First-principles data

YAgOSe (R-3m), P substituting for Se, 1 in 8 by PBEsol (remark: doubtful: the moment doesn't fit the electron count, so bands are partly filled on this k-mesh) → net spin moment of the cell 0.554 μB, largest spin moment on one atom 0.128 μB
Co2SnGe (P21/c), (010) surface, 9.4 Å film by PBEsol → work function 4.41 eV
Ag1 Al1 Ru1 Ti1 (No. 119), neutral Ru-on-Ag antisite (Ru_Ag), 36-atom supercell, referenced to the pure elements by r2SCAN → defect formation energy -2.02 eV
Au8 Ca1 Nb23 (No. 119) by HSE06 → density of states within about 0.4 eV of the Fermi level 0.893 states/eV per atom
Cd2 Nb1 O7 Ta1 (No. 8) by PBEsol → mean electron mass 0.72 electron masses
V2MnPd6 (C2/m) by PBEsol (remark: doubtful) → density of states within about 0.2 eV of the Fermi level 0.843 states/eV per atom, spin polarisation near the Fermi level -12.19 %, largest spin moment on one atom 3.237 μB
MgLaPd2Al (P4/nmm) by SevenNet-0 (machine-learned potential) → volume 20.7 Å³ per atom
(111) cadmium oxide surface (No. 223), film thickness 5.4 Å by HSE06 → calculated smallest direct gap 2.470 eV [measured: bulk CdO (Fm-3m): smallest direct gap 2.35 eV (295 K)]
ordered Ba0.5Sr1.5Zn (No. 99), K substituting for Sr (K_Sr) (13-fold site), 1 in every 12 substituted by PBEsol → density of states within about 0.4 eV of the Fermi level 0.916 states/eV per atom
As4 Ga4 S1 Zn1 (No. 160) by HSE06 → calculated smallest direct gap 1.355 eV
CaTlSbCl6 (P312), (11-20) surface, 7.0 Å film by r2SCAN → ionization potential 7.10 eV
Ag2GaBS4 (I-4), (100) surface, 5.5 Å film by HSE06 → calculated smallest direct gap 2.687 eV
φ-AgIn2, Lu substituting for In (Lu_In), 1 in every 16 substituted by MS1 → density of states within about 0.4 eV of the Fermi level 0.376 states/eV per atom
Ca4PdAg (P4/mmm) by r2SCAN → density of states within about 0.4 eV of the Fermi level 0.536 states/eV per atom
Al1 In5 (No. 69), Ge substituting for Al (Ge_Al), 1 in every 4 substituted by PBEsol → density of states within about 0.4 eV of the Fermi level 0.438 states/eV per atom
InAlAsSb (R3m), (11-20) surface, 8.6 Å film by HISS (remark: doubtful: it includes the strain energy of another functional's geometry) → surface energy 0.55 J/m²
Al1 N3 Sc2 (No. 59) by r2SCAN → calculated widest gap near the Fermi level 0.825 eV, calculated gap between filled and empty levels 0.825 eV
Cr1 F8 Mn2 Sr1 (No. 65) by PBEsol (remark: not the ground state) → energy of formation -2.58 eV per atom
Co2 Ni1 W1 (No. 139) by r2SCAN → volume 11.4 Å³ per atom
C1 Ge1 Y3 (No. 63), neutral Ge-on-C antisite (Ge_C), 30-atom supercell, referenced to the pure elements by MACE-MPA-0 (machine-learned potential) → defect formation energy 0.19 eV
Cs1 N1 O3 Os1 (No. 62) by PBEsol → energy of formation -1.00 eV per atom
alpha-chromium, Lu at a substitutional site (Lu_Cr), 1 in every 32 substituted by r2SCAN → lattice constant a 2.856 Å, mean distance from the doped site to its 8 nearest neighbours 2.589 Å, change in volume per atom 2.863 %
Ba2 Cu1 N1 Pd1 (No. 123), Cl substituting for N (Cl_N), 1 in every 6 substituted by r2SCAN → substitution energy -0.87 eV
(11-20) Au1 Ba2 I1 O2 surface (No. 166), film thickness 4.3 Å by revTPSS → calculated band gap 2.44 eV